r2SCAN+rVV10 gives hexagonal MoTe2 (0001) covered by cubic RbHgF3 (100), fit 2 an interfacial work of separation of 0.532 J/m², a minimum atom–atom distance between film and substrate of 2.88 angstrom and an interfacial dipole of 0.925 eV.